DFT results

- C30H18O6 in P-1, no. 2: r2SCAN+rVV10 mean Bader charge on carbon atoms 0.17 e, mean Bader charge on hydrogen atoms 0.10 e, mean Bader charge on oxygen atoms -1.15 e
- Ag3Cl2CoF6 in P-1, no. 2: r2SCAN+U mean Bader charge on silver atoms 0.97 e, mean Bader charge on cobalt atoms 1.97 e, mean Bader charge on chlorine atoms -0.39 e, mean Bader charge on fluorine atoms -0.69 e
- Fe9HfTi2 in R-3m, no. 166: r2SCAN mean Bader charge on hafnium atoms 1.60 e, mean Bader charge on titanium atoms 1.29 e, mean Bader charge on iron atoms -0.46 e
- As3GeTe4Y8 in R-3m, no. 166: r2SCAN+rVV10 mean Bader charge on yttrium atoms 1.74 e, mean Bader charge on germanium atoms -2.18 e, mean Bader charge on arsenic atoms -1.98 e, mean Bader charge on tellurium atoms -1.44 e